{"formula": "amorphous Ga-Zn oxide (Ga:Zn = 1:2)", "case": "O atom (neighbours Ga at 1.80 Å (which has 4 O), Zn at 2.02 Å (4 O), Zn at 2.02 Å (5 O)), defect-free, quenched sample 2, 1 eV broadening, energy scale calibrated to ZnO's measured peak", "xc": "LAK with a full core hole on r2SCAN geometries", "remark": "not checked against measurements; a learned potential made the glass", "peak cross-section of the O K-edge absorption (1st of 3 peaks) [Mb]": 1.36, "peak cross-section of the O K-edge absorption (2nd of 3 peaks) [Mb]": 0.93, "peak cross-section of the O K-edge absorption (3rd of 3 peaks) [Mb]": 0.43}
{"formula": "amorphous InGaO_x (In/Ga = 1/2)", "case": "O atom (neighbours Ga at 1.84 Å (which has 4 O), Ga at 1.84 Å (4 O), Ga at 1.89 Å (5 O)), sample 3, generated by quenching, no defect introduced, smeared by 1 eV, energy axis anchored to the peak position measured for ZnO", "xc": "r2SCAN with a full core hole", "remark": "not checked against measurements; a learned potential made the glass", "peak cross-section of the O K-edge absorption (1st of 2 peaks) [Mb]": 1.33, "peak cross-section of the O K-edge absorption (2nd of 2 peaks) [Mb]": 0.34}
{"formula": "amorphous GaZnO_x (Ga/Zn = 1/5)", "case": "O atom (neighbours Zn at 1.96 Å (which has 4 O), Zn at 1.97 Å (4 O), Zn at 1.97 Å (4 O), Zn at 2.00 Å (4 O)), quenched configuration 7, free of defects, after an energy-lowering rearrangement, broadening width 1 eV, measured ZnO peak used as the energy calibration standard", "xc": "r2SCAN with a full core hole", "remark": "not checked against measurements; a learned potential made the glass", "peak cross-section of the O K-edge absorption (1st of 3 peaks) [Mb]": 0.96, "peak cross-section of the O K-edge absorption (2nd of 3 peaks) [Mb]": 0.98, "peak cross-section of the O K-edge absorption (3rd of 3 peaks) [Mb]": 0.56}
{"formula": "amorphous InGaO_x (In/Ga = 1/1)", "case": "O atom (neighbours Ga at 1.86 Å (which has 4 O), In at 2.12 Å (5 O), In at 2.14 Å (5 O); 2.19 Å from the defect) at an O vacancy (charge +2; the missing O was bonded to 1 In and 2 Ga; nearest metals Ga at 1.8 Å, Ga at 2.3 Å, In at 2.5 Å, In at 3.1 Å and In at 3.4 Å), broadened by 1 eV, energy scale aligned to the experimental peak of ZnO", "xc": "LAK with a full core hole on r2SCAN geometries", "remark": "not checked against measurements; a learned potential made the glass", "peak cross-section of the O K-edge absorption (1st of 2 peaks) [Mb]": 1.07, "peak cross-section of the O K-edge absorption (2nd of 2 peaks) [Mb]": 0.41}
{"formula": "amorphous phase of In-Ga-Zn-O with 2:3:1 cation stoichiometry", "case": "O atom (neighbours Ga at 1.84 Å (which has 4 O), In at 2.06 Å (6 O), Zn at 2.07 Å (5 O)), quenched configuration 5, free of defects, after an energy-lowering rearrangement, broadening width 1 eV, measured ZnO peak used as the energy calibration standard", "xc": "r2SCAN with half a core hole", "remark": "not checked against measurements; a learned potential made the glass", "peak cross-section of the O K-edge absorption (1st of 4 peaks) [Mb]": 0.97, "peak cross-section of the O K-edge absorption (2nd of 4 peaks) [Mb]": 1.05, "peak cross-section of the O K-edge absorption (3rd of 4 peaks) [Mb]": 0.51, "peak cross-section of the O K-edge absorption (4th of 4 peaks) [Mb]": 0.57}
{"formula": "amorphous GaZnO_x (Ga/Zn = 1/1)", "case": "O atom (neighbours Ga at 1.77 Å (which has 4 O), Zn at 1.93 Å (4 O), Zn at 2.06 Å (4 O)), sample 2, generated by quenching, no defect introduced, smeared by 1 eV, energy axis anchored to the peak position measured for ZnO", "xc": "r2SCAN with half a core hole", "remark": "not checked against measurements; a learned potential made the glass", "peak cross-section of the O K-edge absorption (1st of 3 peaks) [Mb]": 0.99, "peak cross-section of the O K-edge absorption (2nd of 3 peaks) [Mb]": 1.07, "peak cross-section of the O K-edge absorption (3rd of 3 peaks) [Mb]": 0.56}
{"formula": "InGaZnO4 (amorphous, low density, 5.53 g/cm³)", "case": "O atom (neighbours Ga at 1.81 Å (which has 4 O), Ga at 1.83 Å (4 O), In at 2.18 Å (6 O)), sample 5, generated by quenching, no defect introduced, smeared by 1 eV, energy axis anchored to the peak position measured for ZnO", "xc": "LAK with a full core hole on r2SCAN geometries", "remark": "not checked against measurements; a learned potential made the glass", "peak cross-section of the O K-edge absorption (1st of 3 peaks) [Mb]": 0.81, "peak cross-section of the O K-edge absorption (2nd of 3 peaks) [Mb]": 1.00, "peak cross-section of the O K-edge absorption (3rd of 3 peaks) [Mb]": 0.37}
{"formula": "amorphous InGaO_x (In/Ga = 1/5)", "case": "O atom (neighbours Ga at 1.87 Å (which has 5 O), Ga at 1.97 Å (4 O), In at 2.03 Å (6 O); 3.56 Å from the defect) at an O vacancy (charge 0; the missing O was bonded to 4 Ga; nearest metals Ga at 1.9 Å, Ga at 1.9 Å, Ga at 2.4 Å, Ga at 2.8 Å and Ga at 3.1 Å), broadened by 1 eV, energy scale aligned to the experimental peak of ZnO", "xc": "r2SCAN with a full core hole", "remark": "not checked against measurements; a learned potential made the glass; includes a lasting rearrangement of the glass", "peak cross-section of the O K-edge absorption (1st of 3 peaks) [Mb]": 0.90, "peak cross-section of the O K-edge absorption (2nd of 3 peaks) [Mb]": 0.98, "peak cross-section of the O K-edge absorption (3rd of 3 peaks) [Mb]": 0.62}
{"formula": "amorphous InGaO_x (In/Ga = 2/1)", "case": "O atom (neighbours Ga at 1.85 Å (which has 4 O), In at 2.19 Å (5 O), In at 2.20 Å (6 O), In at 2.39 Å (6 O); 2.52 Å from the defect) at an O vacancy (charge +2; the missing O was bonded to 3 In; nearest metals In at 1.8 Å, In at 2.1 Å, In at 2.5 Å, In at 3.3 Å and Ga at 3.3 Å), broadened by 1 eV, energy scale aligned to the experimental peak of ZnO", "xc": "r2SCAN with a full core hole", "remark": "not checked against measurements; a learned potential made the glass; includes a lasting rearrangement of the glass", "peak cross-section of the O K-edge absorption (1st of 3 peaks) [Mb]": 1.30, "peak cross-section of the O K-edge absorption (2nd of 3 peaks) [Mb]": 0.75, "peak cross-section of the O K-edge absorption (3rd of 3 peaks) [Mb]": 0.62}
{"formula": "amorphous In-Ga-Zn oxide (In:Ga:Zn = 1:3:2)", "case": "O atom (neighbours Zn at 1.87 Å (which has 4 O), Zn at 1.97 Å (4 O), In at 2.03 Å (5 O); 3.18 Å from the defect) at an O vacancy (charge +2; the missing O was bonded to 2 In and 2 Zn; nearest metals In at 2.0 Å, In at 2.2 Å, Zn at 2.7 Å, Zn at 3.2 Å and Zn at 3.7 Å), 1 eV broadening, energy scale calibrated to ZnO's measured peak", "xc": "r2SCAN with a full core hole", "remark": "not checked against measurements; a learned potential made the glass", "peak cross-section of the O K-edge absorption (1st of 4 peaks) [Mb]": 0.93, "peak cross-section of the O K-edge absorption (2nd of 4 peaks) [Mb]": 0.84, "peak cross-section of the O K-edge absorption (3rd of 4 peaks) [Mb]": 0.39, "peak cross-section of the O K-edge absorption (4th of 4 peaks) [Mb]": 0.41}
{"formula": "amorphous InZnO_x (In/Zn = 2/1)", "case": "O atom (of a hydroxyl; neighbours Zn at 2.02 Å (which has 4 O), Zn at 2.09 Å (4 O), In at 2.33 Å (6 O); H at 0.967 Å; 0.97 Å from the defect) at interstitial H (charge +1; as a hydroxyl; nearest metals Zn at 2.4 Å, Zn at 2.5 Å, Zn at 2.5 Å, In at 2.8 Å and Zn at 2.9 Å), broadened by 1 eV, energy scale aligned to the experimental peak of ZnO", "xc": "r2SCAN with a full core hole", "remark": "not checked against measurements; a learned potential made the glass", "peak cross-section of the O K-edge absorption (1st of 2 peaks) [Mb]": 1.07, "peak cross-section of the O K-edge absorption (2nd of 2 peaks) [Mb]": 1.01}
{"formula": "amorphous In-Ga-Zn oxide (In:Ga:Zn = 1:1:4)", "case": "O atom (of a hydroxyl; neighbours Zn at 1.99 Å (which has 4 O), Ga at 2.01 Å (4 O), Zn at 2.25 Å (4 O); H at 0.992 Å; 0.99 Å from the defect) at interstitial H (charge +1; as a hydroxyl; nearest metals Zn at 2.4 Å, Ga at 2.4 Å, Zn at 2.6 Å, In at 2.7 Å and Ga at 3.3 Å), 1 eV broadening, energy scale calibrated to ZnO's measured peak", "xc": "r2SCAN with half a core hole", "remark": "not checked against measurements; a learned potential made the glass; includes a lasting rearrangement of the glass", "peak cross-section of the O K-edge absorption (the only peak) [Mb]": 1.93}